Computed values

## ordered Ga0.25In0.75N (space group P-43m), Mg incorporated on the Ga sublattice (MgGa), 1 of 4 replaced
PET-OMAD-S (machine-learned potential) results
substitution energy: 0.38 eV

## 2H-SnS2 (space group P-3m1), Sb incorporated on the Sn sublattice (SbSn), doped at 1 in 9, biaxially strained by -1.2% in the (0001) plane
DFT-LDA results
substitution energy: 1.06 eV